[ωB97X-D3(BJ)] gaseous WCp2H2⁻, doublet, anion of: bis(cyclopentadienyl)dihydridotungsten (remark: the ion is at best metastable): highest Hirshfeld spin population on one cyclopentadienyl ligand = 0.31, Hirshfeld spin population on each lone H on the central W = 0.01